Simulation summary

crystal; space group; system; method; remark; Seebeck coefficient at 600 K and a carrier concentration of 1e+18 cm⁻³ [uV/K]; Seebeck coefficient at 600 K and a carrier concentration of 1e+19 cm⁻³ [uV/K]; Seebeck coefficient at 600 K and a carrier concentration of 1e+20 cm⁻³ [uV/K]; Seebeck coefficient at 600 K and a carrier concentration of 1e+21 cm⁻³ [uV/K]
Ti(TeO3)2; P21/c; electrons; HSE06+SOC; -; -630; -434; -254; -130
A15 SbTa3; -; n-type carriers; r2SCAN+SOC; The undoped crystal's own electrons and holes change the coefficient by 10 μV/K or more up to 10²¹ per cm³ at 300 K, up to 10²¹ at 600 K and up to 10²¹ at 900 K, and the second set's often at heavier doping and lower temperature too. Those values, of which some even have their sign reversed, hang on the overlap, and on giving electrons and holes the same relaxation time. HSE06 gives these bands no gap; 12; 12; 9; -20